DFT results

transition-state theory on r2SCAN+rVV10 predicts that the reaction [C4H9O3P]H* + Hf(OtBu)4 → [C4H9O3P]Hf(OtBu)3* + tBuOH (Hf(OtBu)4 = tetrakis(tert-butoxo)hafnium) at a full inhibitor layer of butylphosphonic acid (bound by BuPO3H2 + OH* → PC4H10O3* + H2O; 3.4 per nm²), less one molecule per cell, on amorphous SiO2 with 4.1 OH/nm² (1.45 nm² cell, gas at 10 Pa) (remark: not checked against measurements; a chelated product may be lower; an upper limit; one patch of a glass that a learned potential made; the slab has a lower form; with estimated vibrations) has a lg(r_net / s⁻¹) per site, competing pathways excluded, T = 150 °C of 4.1, a lg(r_net / s⁻¹) per site, competing pathways excluded, T = 250 °C of 4.0 and a lg(r_net / s⁻¹) per site, competing pathways excluded, T = 350 °C of 4.0.